First-principles data

At the PBEsol level, adsorbed atomic N on the (110) surface of W (space group Im-3m) (unreconstructed, with the step along [1-11], on the vicinal (5 4 -1) surface with terraces 11.6 Å wide, one N per 8.2 Å of step, with N at the step, bonded to 1 W of the step's edge and 2 W of the terrace) shows a height h above the ideal (unrelaxed) step edge of 1.06 Å, a lateral offset from the unrelaxed step edge toward the lower terrace of -1.66 Å and a minimum N-W distance of 1.97 Å.

At the PBEsol level, the O adatom on the (111) surface of Al (space group Fm$\bar{3}$m, no. 225) (unreconstructed, with the B step (close-packed, with a triangular microfacet), on the vicinal (332) surface with terraces 13.1 Å wide, one O per 8.5 Å of step, with O at the step, bonded to 2 Al of the step's edge) shows a height h above the ideal (unrelaxed) step edge of 0.70 Å, a lateral offset from the unrelaxed step edge toward the lower terrace of 0.39 Å and a minimum O-Al distance of 1.75 Å.

According to PBEsol, the solute Mg on the (111) surface of Cu (space group Fm-3m) (unreconstructed, with the A step (close-packed, with a square microfacet), on the vicinal (557) surface with terraces 12.4 Å wide, one Mg per 7.6 Å of step, with Mg attached to the step as an adatom) has a height h above the ideal (unrelaxed) step edge of 0.05 Å, a lateral offset from the unrelaxed step edge toward the lower terrace of 2.29 Å and a minimum Mg-Cu distance of 2.58 Å.

According to PBEsol, silicon as a solute on the (111) face of Ir (space group Fm$\bar{3}$m, no. 225) (unreconstructed, with the B step (close-packed, with a triangular microfacet), on the vicinal (332) surface with terraces 12.5 Å wide, one Si per 8.1 Å of step, with Si in place of a top-layer Ir atom at the step's foot) (remark: the guest largely left this site as it relaxed) has a height h above the ideal (unrelaxed) step edge of -0.99 Å, a lateral offset from the unrelaxed step edge toward the lower terrace of 1.64 Å and a minimum Si-Ir distance of 2.37 Å.

According to PBEsol, tungsten as a solute on the (111) face of Rh (space group Fm$\bar{3}$m, no. 225) (unreconstructed, with the B step (close-packed, with a triangular microfacet), on the vicinal (332) surface with terraces 12.3 Å wide, one W per 8.0 Å of step, with W in place of a top-layer Rh atom at the step's foot) has a height h above the ideal (unrelaxed) step edge of -2.10 Å, a lateral offset from the unrelaxed step edge toward the lower terrace of 0.79 Å and a minimum W-Rh distance of 2.57 Å.